Within DFT (PBEsol), the (001) face of zirconium nickel silicide (ZrNiSi2) in Cmcm (7.6 Å thick layer) is found to have a γ_surf of 1.72 J m⁻².
The (11-20) face of potassium zinc phosphide (KZnP) in P63/mmc (8.1 Å thick layer) was studied in rVV10, where its γ_surf equals 0.63 J m⁻².
The (001) face of cerium bromide (Ce2Br5) in P21/m (13.4 Å thick layer) was studied in PBEsol+SOC, where its γ_surf equals 0.13 J m⁻².
Within DFT (PBEsol), the (110) face of vanadium chromium manganese germanide (VCrMnGe) in F-43m (6.1 Å thick layer) (remark: doubtful) is found to have a γ_surf of 2.39 J m⁻².